Simulation summary

compound & space group & case & method & remark & maximum zone-center phonon frequency (no LO-TO splitting) [cm^-1] \\
\hline
cubic CrNb$_{3}$C$_{4}$ & Pm$\bar{3}$m, #221 & ε$_{biax}$ = -2% in the (001) plane & PBEsol & without LO-TO splitting & 686 \\
monoclinic HfPbK$_{2}$Te$_{4}$ & P2/m, #10 & at 2 GPa & PBEsol & without LO-TO splitting & 171 \\
TiTa2Nb3 & P4/mmm & - & HSE06 & without LO-TO splitting & 199 \\
Cu4SnPbSe6 & Cm & - & PBEsol & without LO-TO splitting & 217 \\
tetragonal Sn$_{2}$V$_{5}$Zr & P$\bar{4}$m2, #115 & - & PBEsol & without LO-TO splitting & 280 \\
trigonal ZrSc$_{2}$SrO$_{6}$ & P$\bar{3}$m1, #164 & - & r2SCAN & without LO-TO splitting & 809 \\
tetragonal InRuZr$_{2}$ & P4/mmm, #123 & - & PET-MAD-S 1.6 (machine-learned potential) & without LO-TO splitting & 205 \\
orthorhombic indium(I) sulfide & Cmcm, #63 & -4.5% biaxial strain parallel to (001), zero out-of-plane strain & r2SCAN & without LO-TO splitting & 221 \\
tetragonal AlPt$_{2}$CdBa & I$\bar{4}$m2, #119 & keeping the BaCdPt$_{2}$In lattice & PBEsol & doubtful: it relaxed to a cell whose proportions differ from the given one's by over 8%; without LO-TO splitting & 193 \\
monoclinic ordered NbS$_{1.75}$Se$_{0.25}$ & Cm, #8 & - & r2SCAN+D3(BJ) & without LO-TO splitting & 394 \\
HfFeIrIn & F-43m & -2.4% biaxial strain in the (110) plane & r2SCAN & without LO-TO splitting & 246 \\
rhombohedral Hg$_{8}$S$_{6}$SeTe & R3m, #160 & - & r2SCAN & without LO-TO splitting & 277 \\